Computed values

gaseous Ir(MeCp)(C4H6), name: (butadiene)(methylcyclopentadienyl)iridium by ωB97M-V//ωB97X-D3(BJ) → change in the cation's energy on relaxing from the neutral's geometry -0.49 eV
Li5Ni3N3 [No. 189] by DFT (r2SCAN) (remark: not checked against measurements) → squared Drude plasma energy (along a) 1.51 eV², squared Drude plasma energy (along c) 75.3 eV²